Task: estimate the LDA+U result for the (11-20) facet of trigonal barium manganese platinum oxide (BaMnPtO6) (space group P312, no. 149) (5.1-Å-thick slab) (remark: doubtful: it includes the strain energy of another functional's geometry).
Answer: E_surf 1.12 J/m²

Q: What does DFT-PBEsol give for hexagonal Ti-Sn compound Ti2Sn(10-10) (space group P63/mmc, no. 194) (16.3-Å-thick slab)?
A: The E_surf is 1.90 J/m².

Q: What does DFT (LDA) give for the (110) surface of V2Sn (space group I4/mmm) (4.6 Å film) (remark: doubtful: it includes the strain energy of another functional's geometry)?
A: The E_surf is 1.70 J/m².

Q: What does DFT (LDA) give for tetragonal Ca-Zn-In compound Ca5ZnIn4(110) (space group P4/mmm, no. 123) (8.0-Å-thick slab) (remark: doubtful: it includes the strain energy of another functional's geometry)?
A: The E_surf is 0.89 J/m².

Q: What does EAM (force field) give for monoclinic Ta-Pt-Ni compound TaPt3Ni(001) (space group C2/c, no. 15) (8.9-Å-thick slab)?
A: The E_surf is 2.00 J/m².

Task: estimate the DFT-r2SCAN result for the (110) facet of tetragonal hafnium titanium carbide (HfTi2C3) (space group I4/mmm, no. 139) (13.3-Å-thick slab).
Answer: E_surf 1.69 J/m²

Q: What does r²SCAN+SOC give for orthorhombic AsBaF(001) (space group Cmcm, no. 63) (4.3-Å-thick slab) (remark: doubtful: it includes the strain energy of another functional's geometry)?
A: The E_surf is 0.54 J/m².

Task: estimate the DFT-r2SCAN result for tetragonal ordered Mg0.2Cd0.4Hg0.4S(100) (space group I-4m2, no. 119) (8.3-Å-thick slab).
Answer: E_surf 0.40 J/m²

Q: What does DFT-HSE06 give for the (100) surface of Ag2Cu7 (space group C2/m) (5.2 Å film) (remark: doubtful: it includes the strain energy of another functional's geometry)?
A: The E_surf is 1.16 J/m².

Task: estimate the r²SCAN+D3(BJ)+SOC result for the (100) surface of BaCaSb (space group P4/nmm) (7.4 Å film).
Answer: E_surf 0.57 J/m²

Task: estimate the DFT-r2SCAN result for the (10-11) surface of CaHfO3 (space group R-3) (9.1 Å film).
Answer: E_surf 1.43 J/m²

Task: estimate the DFT-r2SCAN result for the (101) facet of tetragonal magnesium gallium telluride (MgGa2Te4) (space group I-42m, no. 121) (21.4-Å-thick slab).
Answer: E_surf 0.32 J/m²

Q: What does DFT-PBEsol give for the (100) surface of PbSn4SeTe4 (space group I4/mmm) (8.8 Å film)?
A: The E_surf is 0.32 J/m².

Q: What does DFT-r2SCAN give for monoclinic ordered TlBr0.8I0.2(100) (space group C2/m, no. 12) (20.3-Å-thick slab)?
A: The E_surf is 0.19 J/m².

Task: estimate the r²SCAN+rVV10 result for tetragonal Ti-W-Ru compound Ti4WRu3(110) (space group P4/mmm, no. 123) (4.3-Å-thick slab).
Answer: E_surf 2.84 J/m²

Task: estimate the DFT-HSE06 result for the (100) facet of monoclinic calcium palladium antimonide (Ca2Pd3Sb2) (space group C2/m, no. 12) (5.0-Å-thick slab) (remark: doubtful: it includes the strain energy of another functional's geometry).
Answer: E_surf 0.77 J/m²